Simulation summary

r²SCAN+rVV10 predicts that PH3 adsorbed on dried amorphous SiO2, with strained, exposed Si and 1.4 free OH per nm² (1.45 nm² cell) (remark: one patch of a glass that a learned potential made; the slab has a lower form) has a change in the cell's dipole moment on adsorption (positive if its positive end points outward) of 0.73 e Å, a ΔE_ZPE of adsorption of 0.09 eV and an entropy change upon adsorption within the harmonic approximation, T = 250 °C, p = 1 bar of -138 J/(mol K). r²SCAN+rVV10 predicts that HCOOH adsorbed on amorphous HfO2 with 6.7 OH per nm² (1.19 nm² cell) (remark: one patch of a glass that a learned potential made) has a change in the cell's dipole moment on adsorption (positive if its positive end points outward) of 0.08 e Å, a ΔE_ZPE of adsorption of 0.01 eV and an entropy change upon adsorption within the harmonic approximation, T = 250 °C, p = 1 bar of -171 J/(mol K). r²SCAN+rVV10 gives H2 adsorbed on amorphous Si3N4 with 4.3 NH2 and 4.3 NH per nm², carrying the product of N-H* + Ru(EtCp)2 → N-Ru(EtCp)* + EtCpH (1.16 nm² cell) (remark: one patch of a glass that a learned potential made; the precursor's own reaction is doubtful; the slab has a lower form) a change in the cell's dipole moment on adsorption (positive if its positive end points outward) of -0.13 e Å, a ΔE_ZPE of adsorption of 0.05 eV and an entropy change upon adsorption within the harmonic approximation, T = 250 °C, p = 1 bar of -74 J/(mol K).